Calculated properties

Compound & System & Method & Remark & Result \\
\hline
diffusion of B along the Σ9 (114)[1-10] symmetric tilt grain boundary of fcc Rh & - & DFT (PBEsol) & the same calculation in r2SCAN missed its lab check & activation energy for migration of interstitial B along [1-10] 0.99 eV; activation energy for migration of interstitial B along [22-1] 2.27 eV \\
B diffusion along the coincidence interface of Cu(111) with Si-terminated 3C-SiC(111) & matched at 13:9 surface cells, rotated by 13.9°, SiC strained by -1.4% and -1.4% & DFT (r2SCAN) & this method missed its lab check; an idealized interface & activation energy for migration of interstitial B along [-101] 1.40 eV; activation energy for migration of interstitial B along [1-21] 1.40 eV \\